DFT results

[DFT-r2SCAN] olivine-type CoPO4, Ni at the Co position (Ni_Co), Ni doping level: 25% (remark: not the ground state; doubtful: two programs disagree under PBEsol): net spin moment of the cell = 13 μB, largest spin moment on one atom = 3.029 μB
[DFT (LDA)] CaMg6VO8 (space group P4/mmm), neutral antisite vanadium on the Mg sublattice (site 2 of 3), supercell size: 32 atoms (remark: doubtful: the moment doesn't fit the electron count, so bands are partly filled on this k-mesh): net spin moment of the cell = 8.875 μB, largest spin moment on one atom = 3.031 μB